{"formula": "orthorhombic Ag2SiSTe2", "sg": "#36", "xc": "DFT (PBEsol)", "calculated electronic band gap [eV]": 0.34}
{"formula": "hexagonal Hg4N2ICl", "sg": "#194", "xc": "DFT (PBEsol)", "θ_D from elastic constants [K]": 140.3}
{"formula": "tetragonal NpAsS", "sg": "#129", "case": "neutral As self-interstitial (As_i), 24-atom simulation cell", "xc": "DFT (PBEsol)", "maximum displacement of a host atom from its unrelaxed position [Å]": 1.860}
{"formula": "trigonal SnHfS4", "sg": "#164", "xc": "ωB97X", "calculated largest E_g near the Fermi energy [eV]": 6.463, "calculated HOMO-LUMO gap [eV]": 6.463}
{"formula": "stannite HgCu2GeTe4", "xc": "DFT (PBEsol)", "Voigt–Reuss–Hill shear modulus [GPa]": 21.20, "Hill Young's modulus E_H [GPa]": 56.24, "elastic stiffness constant C11 [GPa]": 72.75, "elastic stiffness constant C12 [GPa]": 45.18, "elastic stiffness constant C13 [GPa]": 45.18, "elastic stiffness constant C33 [GPa]": 69.24}
{"formula": "monoclinic Al3Ga8(1 0 0)", "sg": "#12", "case": "t_film = 4.3 Å", "xc": "hybrid DFT (HSE06)", "calculated electronic band gap [eV]": 0.00}
{"formula": "Cu2CdSnTe4", "sg": "I-42m", "case": "Ti substituting for Cd, 1 in 4", "xc": "PBEsol+DMFT", "largest long-lived d-shell local moment in the paramagnetic state [μ_B]": 1.565, "largest equal-time local magnetic moment of any d shell [μ_B]": 2.089}
{"formula": "cubic Zn3SnS4", "sg": "#215", "xc": "hybrid DFT (HSE06)", "average volume per atom [Å³/atom]": 23.1}
{"formula": "Au6InSn3", "sg": "Cmc21", "case": "(110) surface, 13.9 Å film", "xc": "DFT (PBEsol)", "work function Φ [eV]": 4.50}
{"formula": "WMo3Se6Te2", "sg": "Pmm2", "case": "Br substituting for Te, 1 in 4", "xc": "DFT (LDA)", "remark": "doubtful: it includes the strain energy of another functional's geometry", "substitution energy E_sub [eV]": 0.09}
{"formula": "trigonal Pt2Ge", "sg": "#157", "case": "substitutional Rh on the Ge site (Rh_Ge) (site 1 of 2), on 1 of 9 sublattice sites", "xc": "r2SCAN+SOC", "density of electronic states g(E) within roughly 0.4 eV on either side of the Fermi level [states/eV per atom]": 0.494}
{"formula": "monoclinic GaB2As2Sb", "sg": "#8", "case": "neutral F interstitial defect (F_i), 30-atom supercell, referenced to the pure elements", "xc": "N12", "remark": "doubtful: it includes the strain energy of another functional's geometry", "E_f [eV]": -2.39}